Simulation summary

Lu₂ZnS₄ (R-3m) by DFT (r2SCAN) -> volume 22.5 Å³ per atom
Cs3As7 (Cmc21) by DFT (r2SCAN) -> density 3.66 g/cm³, energy above competing phases 59 meV/atom, cohesive energy 2.66 eV/atom
MgPd₅S (P4/mmm) by DFT (r2SCAN) -> density 9.16 g/cm³, energy above competing phases 30 meV/atom, cohesive energy 4.04 eV/atom, states at Fermi level 0.35 per eV per atom
Li₂ScZr₄Se₈ (C2/m) by DFT (r2SCAN) -> density 5.51 g/cm³, energy above competing phases 62 meV/atom, cohesive energy 4.93 eV/atom, states at Fermi level 0.42 per eV per atom
CaTi(BO₃)₂ (R-3) by hybrid DFT (HSE06) -> formation energy -2.93 eV per atom
Ga₈Te₇Se₅ (P1) by DD-r2SCANH with spin-orbit coupling -> calculated band gap 2.00 eV
Na6Tb8O12(O2)3 (P21/c) by r2SCAN0 -> formation energy -2.81 eV per atom
Ba₂CuUO₆ (I4/m) by r2SCAN+U -> density 7.50 g/cm³, energy above competing phases 16 meV/atom